Calculated properties

Task: estimate the r2SCAN+rVV10//rev-vdW-DF2 result for W(N(CH3)2)2 adsorbed on W(110) (remark: the same calculation in rev-vdW-DF2 missed its lab check).
Answer: formation energy (against W(s), CH4(g), NH3(g) and H2(g)) 1.76 eV

Q: What does HSE06 (relaxed in HSE06) give for F interstitial in low-density amorphous InGaZnO4 (4.75 g/cm³) (site occupied as fluoride at defect charge -1, F shared by two In cations 2.09 and 2.26 Å away, electron chemical potential at the CBM, ½F2 reference state) (remark: a learned potential made the glass; not checked against measurements; one site in one model)?
A: The formation energy (charge -1) is -3.61 eV.

Q: What does r2SCAN+rVV10//rev-vdW-DF2 give for adsorbed cyclo-CCCH2CH2CCHCH2CH on the (111) surface of iridium (remark: the same calculation in rev-vdW-DF2 missed its lab check)?
A: The formation energy (against CH4(g) and H2(g)) is 7.27 eV.

Q: What does HISS give for one added water molecule (whole or as two hydroxyls) in amorphous In-Zn oxide (In:Zn = 1:2) (at a site beside a void where it rests at charge 0 as two hydroxyls, with O bonded to Zn at 1.95 Å, In at 2.19 Å, Zn at 2.29 Å, and O bonded to Zn at 1.96 Å, Zn at 1.98 Å, Zn at 2.46 Å, Fermi level at the conduction band minimum, against water vapour) (remark: a learned potential made the glass; not checked against measurements, and a related check on crystals missed; without dispersion; one site in one model)?
A: The formation energy (charge 0) is -1.02 eV.